Calculated properties

PET-OMAD-S (machine-learned potential) run on In4PAs3 (R3m), under an applied pressure of 4 GPa finished: volume per atom = 25.9 Å3/atom
PBE+U run on CsTl2FeF5 (P4/mbm) finished: volume per atom = 21.5 Å3/atom